Calculated properties

We ran r2SCAN+rVV10 on tetragonal In₄Rb (I4/mmm, tetragonal) and found that its volume per atom is 30.2 Å^3/atom.
We ran r2SCAN+rVV10 on orthorhombic K₂RbSe₃ (Amm2, orthorhombic) and found that its volume per atom is 35.3 Å^3/atom.
When orthorhombic Np₂TlS₆ (Immm, orthorhombic) is calculated with r2SCAN meta-GGA, the volume per atom is 25.2 Å^3/atom.
We ran r2SCAN+rVV10 on monoclinic SnPb₂Br₆ (C2/m, monoclinic) and found that its volume per atom is 31.7 Å^3/atom.